First-principles data

gaseous SiH2IOH
functional: ωB97X-D3(BJ)
μ_tot: 1.26 D

amorphous-phase In2O3, O atom (bonded to 4 In at 2.13 to 2.28 Å) (the higher in coupling of 2 such), defect-free, quenched sample 7
functional: DFT-r2SCAN
remark: such values missed their lab check; a learned potential made the glass
electric quadrupole coupling constant C_Q of the O-17 nucleus: 1.34 MHz
asymmetry ηQ of the quadrupole coupling tensor: 0.57

O at the Σ9 (221)[1-10] symmetric tilt grain boundary in fcc Ir, substituting for Ir, 2.25 solute atoms per nm²
functional: r2SCAN + Landauer transport
remark: this method missed its lab check on pure metals' clean boundaries; may not be converged
excess specific resistance relative to the clean boundary: 0.081 fΩ m²
specific resistance (resistance × area): 0.715 fΩ m²
mean electron reflectance: 58.4 %
G/A (Landauer): 0.8164 ×10¹⁵ S/m²

HF/Ge(100) at a coverage of 3.1 HF per nm² (starting from the clean p(2×2) buckled-dimer surface), recoil ejection of F from the surface, kick along the outward normal to the F atom, which has 1 F-Ge bond to the surface and is outermost, 1.28 nm² cell at 0 K
functional: PBEsol on r2SCAN geometries
remark: the same calculation in r2SCAN missed its lab check on differences between elements' cohesive energies
rigid dissociation energy for loss of neutral F (no atoms relaxed): 5.20 eV